Computed values

* BN in P6̄m2, No. 187, -2.4% (0001) biaxial strain, out-of-plane dimension fixed: GFN1-xTB (tight binding) energy relative to the unstrained cell 38.49 meV/atom, mean in-plane stress, positive in tension -29.51 GPa
* W₄Ag₃ in Fmm2, No. 42, -4.5% [001] uniaxial strain, lateral dimensions fixed: SevenNet-l3i5 (machine-learned potential) energy relative to the unstrained cell 39.02 meV/atom, uniaxial stress, positive in tension -16.85 GPa